1. RbTlS [C2/m], neutral Tl-on-S antisite, 36-atom cell, from the pure elements: r²SCAN formation energy 3.41 eV